First-principles data

Formula & Symmetry & Method & Modulus of rigidity (G) [GPa] & Young's modulus of elasticity [GPa] \\
\hline
triclinic iron(II) hydrazinium sulfate & P-1, No. 2 & r²SCAN+rVV10 & 21 & 54 \\